compound	symmetry	case	experiment	theory	remark	result
awaruite (FeNi3)	-	-	ordered moment = 2.97 μB (Cu3Au type (L1_2), for Fe, 298 K, neutron diffraction and magnetization)	rMS-RPBEl	-	mean density of states in a window of roughly ±0.2 eV centred on EF 0.639 states/eV per atom; average Fermi velocity 3.769 10⁵ m/s; degree of spin polarisation around EF -58.45 %; largest atomic spin magnetic moment 3.064 μB
intermetallic Zr2IrNi3	R-3m, No. 166	-	-	vdW-DF-C09	-	mean density of states in a window of roughly ±0.2 eV centred on EF 0.901 states/eV per atom
intermetallic VWNi8	Pmmm, No. 47	-	-	GGA-PBEsol	-	mean density of states in a window of roughly ±0.2 eV centred on EF 1.425 states/eV per atom
GaCu2Ag	P4/mmm	-	-	HSE12s	-	mean density of states in a window of roughly ±0.2 eV centred on EF 0.226 states/eV per atom; average Fermi velocity 13.59 10⁵ m/s; single-crystal elastic constant C11 142.8 GPa; single-crystal elastic constant C12 61.14 GPa; single-crystal elastic constant C13 103.0 GPa; single-crystal elastic constant C33 101.1 GPa
cobalt palladium nickel silicide (CoPdNi2Si4)	Pm, No. 6	-	-	rev-vdW-DF2	-	mean density of states in a window of roughly ±0.2 eV centred on EF 0.265 states/eV per atom
platinum tantalum telluride (PtTa2Te6)	C2/m, No. 12	-	-	vdW-DF	-	mean density of states in a window of roughly ±0.2 eV centred on EF 0.475 states/eV per atom
TaSiC2	Pmm2	-	-	vdW-DF	-	mean density of states in a window of roughly ±0.2 eV centred on EF 0.343 states/eV per atom; average Fermi velocity 4.231 10⁵ m/s
intermetallic CoAu7	I4/mmm, No. 139	-	-	GGA-PBEsol	not the ground state	mean density of states in a window of roughly ±0.2 eV centred on EF 0.739 states/eV per atom; degree of spin polarisation around EF -58.79 %; largest atomic spin magnetic moment 1.761 μB; volumetric magnetocrystalline anisotropy Kmc (positive for easy axis, negative for easy plane) -0.219 MJ/m³; atomic orbital magnetic moment (most magnetic element) 0.064 μB
CoSSeTi3Zr3	P-6, No. 174	-	-	HSE	-	mean density of states in a window of roughly ±0.2 eV centred on EF 0.408 states/eV per atom; Hill shear modulus 88.41 GPa; VRH Young's modulus 221.6 GPa; single-crystal elastic constant C11 246.9 GPa; single-crystal elastic constant C12 87.41 GPa; single-crystal elastic constant C13 106.0 GPa
tantalum hafnium phosphide (TaHf2P3)	Immm, No. 71	at 3 GPa	-	r²SCAN	-	mean density of states in a window of roughly ±0.2 eV centred on EF 0.482 states/eV per atom
hafnium iridium germanide (Hf2IrGe2)	P4/mbm, No. 127	-	-	vdW-DF-cx	-	mean density of states in a window of roughly ±0.2 eV centred on EF 0.467 states/eV per atom
SnC (tin carbide)	P-4m2, No. 115	-	-	LAK	-	mean density of states in a window of roughly ±0.2 eV centred on EF 0.371 states/eV per atom
C2Hf4InSb	P-6m2, No. 187	at 2.5 GPa	-	r2SCAN-L	doubtful: the average over energy may be far from the value at the Fermi level itself, and can even change the other way	mean density of states in a window of roughly ±0.2 eV centred on EF 0.354 states/eV per atom
chromium vanadium niobium nitride (CrV2NbN4)	R3m, No. 160	-	-	r²SCAN	-	mean density of states in a window of roughly ±0.2 eV centred on EF 0.624 states/eV per atom; degree of spin polarisation around EF 46.47 %; largest atomic spin magnetic moment 2.733 μB
Hg2MgS2Se	I4mm, No. 107	-	-	LDA	-	mean density of states in a window of roughly ±0.2 eV centred on EF 0.235 states/eV per atom
Ba2PtNiSe6	Fm-3m	-	-	WC	-	mean density of states in a window of roughly ±0.2 eV centred on EF 0.942 states/eV per atom